DFT results

The (012) surface of Ti3MoB4 in Pm was studied in RPBE, where its ΔE_O (RPBE) equals -2.172 eV. Within RPBE, Pd$_4$Ag$_7$Au in P$\bar{1}$ (remark: relaxed again to a volume 9% larger than its try's) is found to have a ΔE_O (RPBE) of 1.878 eV, a ΔE_OOH* (RPBE) of 4.15 eV and a ΔE(*O) − ΔE(*OOH) (GGA-RPBE) of -2.27 eV. Within RPBE, the (010) surface of LaNi3PdGa in P2/m (slab: large) is found to have a ΔE_O (RPBE) of -1.07 eV. A (31$\bar{2}$) slab of TiNb$_4$C$_4$ in C2/m was studied in RPBE, where its ΔE_O (RPBE) equals -1.44 eV. A (010) slab of SrIrIn$_2$ in Cmcm was studied in RPBE, where its ΔE_O (RPBE) equals -0.76 eV, its ΔE_N (RPBE) equals 0.79 eV and its DFT-RPBE ΔΔE_ads(N − O) equals 1.552 eV. Within RPBE, Hf5NbC6 in C2/m is found to have a ΔE_O (RPBE) of 0.116 eV. The (010) surface of MnNiSi2 in P21 (slab: large) was studied in RPBE, where its ΔE_O (RPBE) equals -0.70 eV. A (221) slab of Fe$_5$Ni$_3$ in Cmmm was studied in RPBE, where its ΔE_O (RPBE) equals -0.64 eV. Within RPBE, a (0001) slab of ScNi$_6$Ge$_4$ in R$\bar{3}$m is found to have a ΔE_O (RPBE) of 0.23 eV, a ΔE_CO* (RPBE) of -0.78 eV and a ΔE(*O) − ΔE(*CO) (GGA-RPBE) of 1.00 eV. Within RPBE, Cu$_2$Mo$_3$Se$_4$ in P$\bar{1}$ is found to have a ΔE_O (RPBE) of 1.07 eV, a ΔE_CO* (RPBE) of -1.02 eV and a ΔE(*O) − ΔE(*CO) (GGA-RPBE) of 2.09 eV. A (010) slab of Nb$_5$B$_6$ in Cmmm was studied in RPBE, where its ΔE_O (RPBE) equals -1.822 eV. A (103) slab of La$_3$V$_2$N$_6$ in I4/mmm (slab: large) was studied in RPBE, where its ΔE_O (RPBE) equals -2.163 eV.